[r²SCAN] hexagonal La2O3 [P-3m1], F_{O}, on the 1a site with 6 La + 6 O neighbours at a mean 2.94 Å: distance from the F atom to its nearest neighbour, La (charge +1) = 2.80 Å, displacement of the F atom from the lattice site (charge +1) = 0.01 Å